Simulation summary

- amorphous InGaZnO4 of low density (4.75 g/cm³), Zn atom (with a share of the trapped electrons; neighbours O at 1.92 and 1.93 Å; nearest metal In at 2.51 Å; 4.99 Å from the defect) at interstitial H (charge -1; as a hydroxyl; nearest metals Ga at 2.4 Å, In at 2.5 Å, Zn at 2.7 Å, In at 2.9 Å and In at 3.0 Å): HSE06 ΔSCF on r²SCAN geometries (remark: not checked against measurements; a learned potential made the glass; metals trap two of the electrons, and in HSE06 such forms are almost never as stable as charge +1; without the cell's charged background, about 0.2 eV higher per unit of positive charge) Zn 2p binding energy relative to the average for zinc in the defect-free film 0.19 eV